Simulation summary

Formula  Space group  Case  Theory  Remark  Result
Sb3Ga3N5As  P3m1  at 3 GPa  rev-vdW-DF2  -  density of states within about 0.4 eV of the Fermi level 0.265 states/eV per atom
AgAu₄In₆La₂Y₄Zn  Imm2  -  HISS  -  density of states within about 0.4 eV of the Fermi level 0.342 states/eV per atom
MoSeTe  Pm  -0.5% biaxial strain in the (001) plane  r²SCAN+D3(BJ)  -  density of states within about 0.4 eV of the Fermi level 0.269 states/eV per atom; energy relative to the unstrained cell 0.634 meV/atom; mean in-plane stress, positive in tension -0.852 GPa
NbS₈Ta₂Ti  P2/m  -  r²SCAN+D3(BJ)  -  density of states within about 0.4 eV of the Fermi level 0.471 states/eV per atom; shear modulus (Hill average) 34.00 GPa; Young's modulus (Hill average) 82.44 GPa; Poisson's ratio (Hill average) 0.212
HgIn₄Te₃  P2/c  -  DFT-PBEsol  -  density of states within about 0.4 eV of the Fermi level 0.360 states/eV per atom
CoGe₂  Cmce  +4.5% equibiaxial strain in (100)  WC  -  density of states within about 0.4 eV of the Fermi level 0.533 states/eV per atom
BaPb₃  R-3m  -1.6% equibiaxial strain in (0001)  optB88-vdW  -  density of states within about 0.4 eV of the Fermi level 0.521 states/eV per atom; energy relative to the unstrained cell 3.381 meV/atom; mean in-plane stress, positive in tension -0.933 GPa
FeCo3Pd  P-1  -  DFT-PBEsol  -  density of states within about 0.4 eV of the Fermi level 1.055 states/eV per atom; spin polarisation near the Fermi level -56.53 %; largest spin moment on one atom 2.696 μB
CoFe₆Mn₂Ni₃  P4mm  -  MGGAC  -  density of states within about 0.4 eV of the Fermi level 0.669 states/eV per atom; spin polarisation near the Fermi level -31.70 %; largest spin moment on one atom 3.148 μB
MgMoSe4  P2/c  -  DFT-r2SCAN  -  density of states within about 0.4 eV of the Fermi level 0.360 states/eV per atom
Al6Te7Se  Pm  at 0.5 GPa  r²SCAN+D3(BJ)  doubtful: the average over energy may be far from the value at the Fermi level itself, and can even change the other way  density of states within about 0.4 eV of the Fermi level 0.185 states/eV per atom
NbO₈Ru₃  C2/m  under an applied pressure of 5 GPa  WC  -  density of states within about 0.4 eV of the Fermi level 0.675 states/eV per atom
Al₆Co₂IrRh₂Ru  Fmm2  -  DFT-r2SCAN  -  density of states within about 0.4 eV of the Fermi level 0.203 states/eV per atom; energy relative to the Pmm2 order with 33% unlike pairs -7.882 meV/atom
TaNbAu8Ag2  P4/mmm  +1.5% uniaxial strain along [001]  DFT-PBEsol  -  density of states within about 0.4 eV of the Fermi level 0.457 states/eV per atom; uniaxial stress, positive in tension 0.747 GPa
Zr4NiGa  P4/mcc  at 12 GPa  DFT (LDA)  -  density of states within about 0.4 eV of the Fermi level 1.141 states/eV per atom
C₂GePb  P3m1  under an applied pressure of 4 GPa  rev-vdW-DF2  -  density of states within about 0.4 eV of the Fermi level 0.126 states/eV per atom
Hf2Te  C2/m  +3% biaxial strain in the (001) plane  HSEsol  -  density of states within about 0.4 eV of the Fermi level 0.492 states/eV per atom
MgCoAgIn  P-42m  on the lattice of MgIrAgIn  DFT-r2SCAN  -  density of states within about 0.4 eV of the Fermi level 0.355 states/eV per atom; spin polarisation near the Fermi level -28.01 %; largest spin moment on one atom 1.804 μB
ordered Mg₀.₂₅Cd₀.₆₂₅Zn₀.₁₂₅O  P4mm  -  r²SCAN+rVV10  -  density of states within about 0.4 eV of the Fermi level 0.151 states/eV per atom
Al₃B₃Ga₂P₈  P-6m2  -  DFT-r2SCAN  -  density of states within about 0.4 eV of the Fermi level 0.309 states/eV per atom
MnPd3Ni12  P4/mmm  -  DFT-HSE06  -  density of states within about 0.4 eV of the Fermi level 0.351 states/eV per atom; spin polarisation near the Fermi level -38.48 %; largest spin moment on one atom 4.070 μB
Y9Al3SO2  P-3m1  +1.5% uniaxial strain along [0001], other dimensions held  DFT-PBEsol  -  density of states within about 0.4 eV of the Fermi level 0.612 states/eV per atom; energy relative to the unstrained cell 2.114 meV/atom; uniaxial stress, positive in tension 1.931 GPa
GaMgNiO₄  Imma  (100) biaxial strain, ε_∥ = +1%, ε_⊥ = 0  DFT-PBEsol  -  density of states within about 0.4 eV of the Fermi level 0.248 states/eV per atom; spin polarisation near the Fermi level 60.65 %; largest spin moment on one atom 0.729 μB; energy relative to the unstrained cell 2.403 meV/atom; mean in-plane stress, positive in tension 4.267 GPa
Nb₂Se  C2/m  -  DFT-r2SCAN  -  density of states within about 0.4 eV of the Fermi level 0.554 states/eV per atom
MoO₈Ti₂Zr  P422  -  DFT (LDA)  -  density of states within about 0.4 eV of the Fermi level 0.308 states/eV per atom; spin polarisation near the Fermi level 12.27 %; largest spin moment on one atom 1.397 μB
O₄SnV  I4₁md  90° magnetic spiral  DFT-PBEsol  -  density of states within about 0.4 eV of the Fermi level 0.409 states/eV per atom; largest spin moment on one atom 0.904 μB; energy relative to the parallel start 47.19 meV per V atom
N₂Sc₃Sn  P6₃/mmc  under an applied pressure of 6 GPa  DFT-PBEsol  -  density of states within about 0.4 eV of the Fermi level 0.236 states/eV per atom
ordered NbSnS₃.₅Se₀.₅  P3m1  -  rVV10  -  density of states within about 0.4 eV of the Fermi level 0.372 states/eV per atom; shear modulus (Hill average) 24.42 GPa; Young's modulus (Hill average) 61.14 GPa; elastic constant C11 129.0 GPa; elastic constant C12 33.20 GPa; elastic constant C13 15.24 GPa
C₆TiW₃Zr₂  P4mm  -1% equibiaxial strain in (100)  DFT-PBEsol  -  density of states within about 0.4 eV of the Fermi level 0.386 states/eV per atom; energy relative to the unstrained cell 3.971 meV/atom; mean in-plane stress, positive in tension -5.861 GPa
Ba₃O₉Rh₂Sr  P-3m1  -  TASK  -  density of states within about 0.4 eV of the Fermi level 0.336 states/eV per atom; spin polarisation near the Fermi level -94.44 %; largest spin moment on one atom 1.157 μB
GaS₈Sn₄  F-43m  -  DFT-HSE06  -  density of states within about 0.4 eV of the Fermi level 0.436 states/eV per atom; shear modulus (Hill average) 9.13 GPa; Young's modulus (Hill average) 25.72 GPa; elastic constant C11 55.69 GPa; elastic constant C12 42.06 GPa; elastic constant C44 11.11 GPa
GeMoSiTaV₂  Pm  -  DFT-r2SCAN  -  density of states within about 0.4 eV of the Fermi level 0.521 states/eV per atom